{"formula": "diamond-cubic germanium", "case": "hydrogen interstitial paired with a substitutional boron atom (Hᵢ–B_Ge), at the experimental lattice parameters, charge state 0, C_3v symmetry", "xc": "HSE06", "bond length r(B–H) at the defect centre (64-site cell, one-point Brillouin-zone sampling) [Å]": 1.294}